- low-density a-InGaZnO₄ model with ρ = 5.53 g·cm⁻³, Ga atom (with a share of the trapped electrons; neighbours O at 1.87, 1.87 and 1.88 Å; nearest metal In at 2.60 Å; 3.42 Å from the defect) at interstitial H (charge -1; as a hydroxyl; nearest metals Zn at 2.3 Å, In at 2.6 Å, Zn at 2.9 Å, In at 2.9 Å and Ga at 2.9 Å): r2SCAN meta-GGA (remark: such values missed their lab check; a learned potential made the glass; metals trap two of the electrons, and in HSE06 such forms are almost never as stable as charge +1; the sign means little, as η is near 1) NQCC C_Q for Ga-71 -14.7 MHz, asymmetry parameter of the nuclear quadrupole interaction 0.92